Simulation summary

BiTe [No. 166], biaxial ε∥ = +1%, (0001) plane; PBE; density of states N(E) averaged over approximately EF ± 0.2 eV 0.657 states/eV per atom; E_strained − E_unstrained 1.474 meV atom⁻¹; direction-averaged in-plane stress σip (positive for tension) 0.691 GPa
Pt3Hg3Ga2 [Pmm2]; PBEsol; density of states N(E) averaged over approximately EF ± 0.2 eV 0.338 states/eV per atom
ZrCuSi2 [P4/nmm], -3% biaxial strain in the (001) plane; LDA; density of states N(E) averaged over approximately EF ± 0.2 eV 0.348 states/eV per atom; E_strained − E_unstrained 23.64 meV atom⁻¹; direction-averaged in-plane stress σip (positive for tension) -8.902 GPa
NiPdGeSi [No. 99], biaxial ε∥ = -0.8%, (100) plane; r2SCAN; density of states N(E) averaged over approximately EF ± 0.2 eV 0.273 states/eV per atom
cubic Laves phase LaAl2 [Fd-3m], at 6 GPa; PBEsol+D3(BJ)+SOC; density of states N(E) averaged over approximately EF ± 0.2 eV 0.591 states/eV per atom
AgZrSi2 [No. 129], applied [110]–[001] shear of +1.8%; PBEsol; density of states N(E) averaged over approximately EF ± 0.2 eV 0.406 states/eV per atom; E_strained − E_unstrained 1.442 meV atom⁻¹; τ 1.552 GPa
Cd4Ni [No. 229]; PBEsol (remark: doubtful); density of states N(E) averaged over approximately EF ± 0.2 eV 0.344 states/eV per atom
Ni5PtFeMn [No. 71]; PBEsol; density of states N(E) averaged over approximately EF ± 0.2 eV 0.798 states/eV per atom; spin polarization around the Fermi energy -31.91 %; highest spin magnetic moment among all atomic sites 3.237 Bohr magnetons
WReS2Se2 [No. 187]; r2SCAN; density of states N(E) averaged over approximately EF ± 0.2 eV 0.321 states/eV per atom; spin polarization around the Fermi energy 54.04 %; highest spin magnetic moment among all atomic sites 0.620 Bohr magnetons
VSrO2Se [No. 123], lattice parameters set to SrNbO2Se values; revPBE; density of states N(E) averaged over approximately EF ± 0.2 eV 0.353 states/eV per atom
MoH [P42/mmc]; WC; density of states N(E) averaged over approximately EF ± 0.2 eV 0.563 states/eV per atom; Fermi velocity averaged over the Fermi surface 4.879 10⁵ m/s
Al3Cu2Ag2 [No. 107]; PBEsol; density of states N(E) averaged over approximately EF ± 0.2 eV 0.216 states/eV per atom
PbHfCSn [No. 25], lattice parameters set to PbVCSn values; PBE+D3(BJ); density of states N(E) averaged over approximately EF ± 0.2 eV 0.507 states/eV per atom
ZnAgMgSi [No. 216]; PBE; density of states N(E) averaged over approximately EF ± 0.2 eV 0.450 states/eV per atom; Fermi velocity averaged over the Fermi surface 9.460 10⁵ m/s
Ag2La [No. 191]; PBEsol; density of states N(E) averaged over approximately EF ± 0.2 eV 0.904 states/eV per atom; Fermi velocity averaged over the Fermi surface 4.056 10⁵ m/s
face-centered tetragonal In, biaxial ε∥ = +1.5%, (001) plane; PBE; density of states N(E) averaged over approximately EF ± 0.2 eV 0.472 states/eV per atom; Fermi velocity averaged over the Fermi surface 14.17 10⁵ m/s
AlCN2 [P63/mmc]; optB88-vdW (remark: doubtful); density of states N(E) averaged over approximately EF ± 0.2 eV 0.315 states/eV per atom
Ni2Co2GeSi3 [No. 6], lattice parameters set to Ir2Ni2GeSi3 values; PW91; density of states N(E) averaged over approximately EF ± 0.2 eV 0.415 states/eV per atom
ordered Si0.5Ge0.125Sn0.375 [No. 8]; PBEsol; density of states N(E) averaged over approximately EF ± 0.2 eV 0.038 states/eV per atom
tetrataenite (FeNi), +1.5% [001] uniaxial strain, lateral dimensions fixed; r2SCAN; density of states N(E) averaged over approximately EF ± 0.2 eV 0.625 states/eV per atom; Fermi velocity averaged over the Fermi surface 4.953 10⁵ m/s; spin polarization around the Fermi energy -52.44 %; highest spin magnetic moment among all atomic sites 2.950 Bohr magnetons; vs measured: unstrained Fe0.5Ni0.5 (alloy, Fm-3m): ordered moment = 2.54 μB (single crystal, for Fe, 300 K, disordered, neutron scattering)
FeSrNC2 [No. 123], lattice parameters set to SrFeNO2 values; PBEsol; density of states N(E) averaged over approximately EF ± 0.2 eV 0.915 states/eV per atom; spin polarization around the Fermi energy 22.34 %; highest spin magnetic moment among all atomic sites 1.193 Bohr magnetons
La3Si2 [No. 127]; PBE; density of states N(E) averaged over approximately EF ± 0.2 eV 1.133 states/eV per atom
Ru2BiLaO6 [No. 146]; revTPSS; density of states N(E) averaged over approximately EF ± 0.2 eV 0.559 states/eV per atom; spin polarization around the Fermi energy -84.30 %; highest spin magnetic moment among all atomic sites 0.858 Bohr magnetons
RhPt [R-3m]; r2SCAN; density of states N(E) averaged over approximately EF ± 0.2 eV 1.643 states/eV per atom; Fermi velocity averaged over the Fermi surface 4.398 10⁵ m/s